Calculated properties

crystal	symmetry	case	functional	remark	result
cyclo[CH$_{2}$CH$_{2}$CH$_{2}$CH$_{2}$CH$_{2}$](a) → cyclo[CH$_{2}$CH$_{2}$CH$_{2}$CH$_{2}$CH](a) + H(a) step on a NiAl(100) slab with Al termination	-	-	RPBE//rev-vdW-DF2	not checked against measurements	reaction energy (each species adsorbed separately) -0.35 eV
Hf(CH3)(NH2)Cp2 adsorbed on Hf/N-terminated HfN(100)	-	-	rev-vdW-DF2	-	Hf-H bond length within the adsorbate 2.34 Å; longest C-C bond length within the adsorbate 1.47 Å; Hf-N bond length within the adsorbate 2.27 Å
4H-SiC	P63mc	interstitial Pt, 4H polytype, charge -1, spin 1/2, about C1 symmetry, nucleus: Si with 4 C at 1.79 to 1.90 Å, 2.75 Å from the atom with the most spin	HSE06	-	net spin on the atom (in its Voronoi cell) 0.044 electrons; net s spin on the atom (in its PAW sphere) 0.004 electrons; net d spin on the atom (in its PAW sphere) 0.010 electrons
a single Ag adatom on Cu(110) under 1.5% of biaxial compression	-	-	PBEsol	the same calculation in r2SCAN+rVV10 missed its lab check on metal adatoms	adsorption energy from the free atom (negative if bound) -2.977 eV